Calculated properties

| compound | space group | case | functional | result |
|---|---|---|---|---|
| SnGeSiS6 | P-1 | - | r2SCAN+rVV10 | density 3.32 g cm⁻³; energy above the lowest-energy combination of other phases 79 meV/atom; energy of cohesion 3.90 eV/atom |
| RbK2LiGe3Si | P212121 | (101) surface plane | DFT-r2SCAN | surface formation energy 0.32 J m⁻² |